Formula & Theory & Remark & k_terrace per path for hopping (T = 25 °C) [s⁻¹] & k_terrace per path for hopping (T = 100 °C) [s⁻¹] & k_terrace per path for hopping (T = 250 °C) [s⁻¹] & k_terrace per path for hopping (T = 400 °C) [s⁻¹] \\
\hline
single Mo adatom at a close-packed step of Ta(110) & transition-state theory on RPBE with PBEsol's prefactor & the same calculation in r2SCAN+rVV10 missed its lab check on barriers & 900 & 70000 & 9.9e+06 & 1.6e+08 \\
single Ir adatom at a close-packed step of Mo(110) & transition-state theory on RPBE with r2SCAN+rVV10's prefactor & the same calculation in r2SCAN+rVV10 missed its lab check on barriers & 0.051 & 25 & 29000 & 1.4e+06 \\
single ruthenium adatom at the B-type step edge, with its triangular microfacet, on rhodium (111) & transition-state theory on PBEsol & the same calculation in r2SCAN+rVV10 missed its lab check on barriers; the adatom is metastable, as it's lower once it enters or rearranges the surface; functionals disagree on its spin & 1.5e+08 & 1.1e+09 & 1e+10 & 3.5e+10 \\
single Ti adatom at a close-packed step of Cu(100) & transition-state theory on r2SCAN+rVV10 & this method missed its lab check on barriers & 830000 & 1.8e+07 & 5.8e+08 & 4e+09 \\